First-principles data

## PbCl2(001) (Pnma)/Si(111) (Fd-3m) junction
r²SCAN+rVV10 with HSE06 band edges results
valence offset (film less substrate): -3.36 eV
conduction offset (film less substrate): -0.221 eV

## ZnS(100) (F-43m)/Bi2GeO5(100) (Cmc21) junction
r²SCAN+rVV10 with HSE06 band edges results
valence offset (film less substrate): 1.84 eV
conduction offset (film less substrate): 1.71 eV

## P-3m1 SrMg2Bi2(0001) on P63/mmc WSe2(0001)
r²SCAN+rVV10 with HSE06 band edges results
valence offset (film less substrate): 1.45 eV
conduction offset (film less substrate): 0.600 eV

## P-3m1 Tm2O2S(01-11) on P21/c Bi2O3(010)
r²SCAN+rVV10 with HSE06 band edges results
remark: 4f levels left out
valence offset (film less substrate): 0.278 eV
conduction offset (film less substrate): 1.35 eV